compound; space group; case; method; energy relative to the unstrained cell [meV/atom]; mean in-plane stress, positive in tension [GPa]
BiSb₃S₂Te₄; R3m; +1.2% isotropic strain within the (001) plane; PBE+D3(BJ); 2.072; 0.922
Ru₅Rh; C2/m; +2.4% isotropic strain within the (001) plane; PET-OMat-S (machine-learned potential); 30.13; 13.75